According to rev-vdW-DF2, SiH3 adsorbed on Si-terminated IrSi(011) (axes b < a < c) precovered with 4.4 PF3 per nm² (in-plane cell area 1.57 nm²) (remark: an adsorbed state may be short-lived) has a nearest-neighbour Si_ads–Ir_surf distance of 2.39 Å, a nearest-neighbour H_ads–Ir_surf distance of 1.72 Å and a largest Si-H bond length inside the adsorbate of 1.77 Å.